DFT results

1. Mg2SiO4 [Cmc21], Mn substituting for Mg (6-fold site), 1 in 12: TM total spin moment per cell 5 μ_B, highest spin magnetic moment among all atomic sites 4.410 μ_B
2. Fe₄LaSr₃O₁₂ [#229], neutral C interstitial, periodic cell with 40 atoms: mBEEF (remark: doubtful) total spin moment per cell 33.01 μ_B
3. Ga₃In₃P₄As₂ [#25], neutral As vacancy (next to 2 Ga and 2 In), periodic cell with 24 atoms: N12 (remark: doubtful) total spin moment per cell 0.468 μ_B, highest spin magnetic moment among all atomic sites 0.047 μ_B
4. Ir₂SrP₂ [#145], Fe at the Ir position (site 1 of 2), substitution level 1/18: mBJ total spin moment per cell 1 μ_B, highest spin magnetic moment among all atomic sites 1.496 μ_B
5. K3Ta2NbO9 [Cmmm], neutral Ta vacancy, 30-atom cell: DFT-PBEsol total spin moment per cell 5 μ_B, highest spin magnetic moment among all atomic sites 0.729 μ_B
6. Li₂K₂SSe [#99], neutral K vacancy (14-fold site), periodic cell with 24 atoms: AM05 (remark: doubtful) total spin moment per cell 0.369 μ_B, highest spin magnetic moment among all atomic sites 0.069 μ_B
7. VTaO₅ [#62], Ag at the vanadium position, substitution level 1/4: DFT-r2SCAN total spin moment per cell 2 μ_B, highest spin magnetic moment among all atomic sites 0.435 μ_B
8. NiTeO₄ [#2], neutral native O interstitial, periodic cell with 36 atoms: mBJ total spin moment per cell 0.000 μ_B, highest spin magnetic moment among all atomic sites 1.807 μ_B
9. BaNiO2 [Cmcm], Ir substituting for Ni, 1 in 8: vdW-DF-cx total spin moment per cell 0.962 μ_B, highest spin magnetic moment among all atomic sites 0.358 μ_B
10. NiCdF6 [R-3], Ag substituting for Cd, 1 in 4: r²SCAN+rVV10 total spin moment per cell 1 μ_B, highest spin magnetic moment among all atomic sites 0.629 μ_B
11. stibioclaudetite (SbAsO₃), Pb at the Sb position, substitution level 1/8: r²SCAN+rVV10 total spin moment per cell 1 μ_B, highest spin magnetic moment among all atomic sites 0.160 μ_B
12. LaHBr₂ [#194], neutral La vacancy, periodic cell with 32 atoms: r²SCAN+D3(BJ) total spin moment per cell 1 μ_B, highest spin magnetic moment among all atomic sites 0.233 μ_B
13. BiY₃O₆ [#148], Ge at the Bi position (site 2 of 2), substitution level 1/4: AK13 total spin moment per cell 1 μ_B, highest spin magnetic moment among all atomic sites 0.396 μ_B
14. AlSr₂BaO₄F [#140], Bi at the Sr position, substitution level 1/8: DFT-PBEsol total spin moment per cell 1 μ_B, highest spin magnetic moment among all atomic sites 0.202 μ_B
15. BiGdO₄ [#15], Sb at the Bi position, substitution level 1/4: DFT-PBEsol total spin moment per cell 28 μ_B, highest spin magnetic moment among all atomic sites 6.862 μ_B
16. Ni₂CuMg₅O₈ [#123], neutral antisite Mg on the Ni sublattice (site 2 of 2), periodic cell with 32 atoms: DFT-HSE06 (remark: doubtful) total spin moment per cell 4 μ_B, highest spin magnetic moment among all atomic sites 1.697 μ_B
17. Ni2In3 [P-3m1], V substituting for Ni, 1 in 12: DFT-PBEsol (remark: doubtful) total spin moment per cell 2.236 μ_B
18. RhYF₆ [#148], Pb at the Rh position, substitution level 1/4: SCAN+rVV10 total spin moment per cell 1 μ_B, highest spin magnetic moment among all atomic sites 0.377 μ_B
19. HgCd₅S₄Se₂ [#156], neutral Cd vacancy (site 4 of 5), periodic cell with 36 atoms: DFT (LDA) (remark: doubtful: the moment doesn't fit the electron count, so bands are partly filled on this k-mesh) total spin moment per cell 1.325 μ_B, highest spin magnetic moment among all atomic sites 0.241 μ_B
20. MnCoCa₃O₆ [#167], neutral antisite Co on the Mn sublattice, periodic cell with 44 atoms: BEEF-vdW total spin moment per cell 22 μ_B, highest spin magnetic moment among all atomic sites 2.625 μ_B
21. thortveitite-type Sc₂Si₂O₇, Ir at the Si position, substitution level 1/8: DFT-r2SCAN total spin moment per cell 1 μ_B, highest spin magnetic moment among all atomic sites 0.464 μ_B
22. CdCN2 [R-3m], Mn substituting for Cd, 25% Mn: DFT (LDA) total spin moment per cell 5 μ_B, highest spin magnetic moment among all atomic sites 4.204 μ_B
23. NbAs₂ [#12], Cr at the Nb position, 16.7% Cr substitution: DFT-PBEsol (remark: doubtful) total spin moment per cell 0.259 μ_B, highest spin magnetic moment among all atomic sites 0.309 μ_B
24. PtOF₂, Se at the F position (2-fold site) in a sheet, substitution level 1/16: DFT-r2SCAN total spin moment per cell 1 μ_B, highest spin magnetic moment among all atomic sites 0.532 μ_B
25. Ca3AsP2 [P-62m], Si substituting for As, 1 in 6: DFT-PBEsol (remark: doubtful) total spin moment per cell 0.489 μ_B, highest spin magnetic moment among all atomic sites 0.084 μ_B
26. In3Al3B2N8 [Cmm2], Sn substituting for In (site 2 of 2), 1 in 6: DFT-r2SCAN total spin moment per cell 1 μ_B, highest spin magnetic moment among all atomic sites 0.112 μ_B
27. CsLiMgS2 [I-4m2], neutral Cs vacancy, 25-atom cell: r²SCAN+D4 total spin moment per cell 1 μ_B, highest spin magnetic moment among all atomic sites 0.114 μ_B
28. Fr2AsOF5 [I4mm], neutral F vacancy (site 1 of 2), 36-atom cell: DFT-r2SCAN total spin moment per cell 1 μ_B, highest spin magnetic moment among all atomic sites 0.149 μ_B
29. WO3 [P4/nmm], V substituting for W, 1 in 8: HSEsol (remark: doubtful) total spin moment per cell 0.500 μ_B, highest spin magnetic moment among all atomic sites 0.089 μ_B
30. sulvanite-type VCu₃Se₄, Zn at the Cu position, substitution level 1/12: DFT-r2SCAN total spin moment per cell 1 μ_B, highest spin magnetic moment among all atomic sites 0.717 μ_B
31. CoBaF₆ [#166], neutral F vacancy, periodic cell with 32 atoms: DFT-r2SCAN total spin moment per cell 19 μ_B, highest spin magnetic moment among all atomic sites 3.441 μ_B
32. Cs2P2MnSe6 [P21/c], As substituting for Se (site 2 of 3), 8.33% As: DFT-r2SCAN total spin moment per cell 9 μ_B, highest spin magnetic moment among all atomic sites 4.553 μ_B